| Formula | Symmetry | System | Theory | Remark | Result |
|---|---|---|---|---|---|
| ZrO2 | P4_2/nmc, No. 137 | shear strain of +2.25% between the [001] and [110] directions | WC | - | energy relative to the unstrained cell 0.753 meV/atom; shear stress 0.777 GPa |
| Fe3Co4Ga2 | P-3m1 | - | HISS | - | density of states within about 0.2 eV of the Fermi level 0.248 states/eV per atom; spin polarisation near the Fermi level -13.04 %; largest spin moment on one atom 3.272 μB |
| C10H6Br2AgI4N2 | P-1, No. 2 | under 1 GPa | r²SCAN+D3(BJ)-ATM | doubtful: the average over energy may be far from the value at the Fermi level itself, and can even change the other way | density of states within about 0.4 eV of the Fermi level 0.114 states/eV per atom |
| Ge2Sn2TeSSe2 | Cm, No. 8 | - | rev-vdW-DF2 | - | energy of formation -0.31 eV/atom |
| In2TeSe | P-6m2, No. 187 | - | BLYP+D3(BJ) | - | lowest optical phonon at the zone centre (negative if imaginary) 27.14 cm⁻¹ |
| Ba4Fe | Pm-3m | - | HSE06 | - | energy of formation 0.27 eV/atom |
| Sn2Au3Ni6Pd | P-3m1, No. 164 | - | r2SCAN | - | energy of formation -0.03 eV/atom |
| AgCuSc2Te4 | Ima2, No. 46 | - | r2SCAN | - | volume 26.1 Å³/atom |